Calculated properties

transition-state theory on optB88-vdW//r2SCAN+rVV10 (no better than guessing on published processes) gives the initial uptake of SiH3Cl with no inhibitor on bare Si(100), with buckled dimers (p(2×2)) versus amorphous Si2N2O with 1.7 NH2, 3.4 OH and 3.4 NH per nm² (precursor at 10 Pa) (remark: r2SCAN+rVV10 missed its lab check on sticking probabilities; first steps on ideal surfaces, not a film's selectivity; one patch of a glass that a learned potential made; the slab has a lower form; this approach missed its lab check on selectivity) a number of orders of magnitude by which the uptake rate on bare Si exceeds that on Si2N2O at 400 °C of 4.1, a number of orders of magnitude by which the uptake rate on bare Si exceeds that on Si2N2O at 500 °C of 3.5 and a number of orders of magnitude by which the uptake rate on bare Si exceeds that on Si2N2O at 600 °C of 2.4.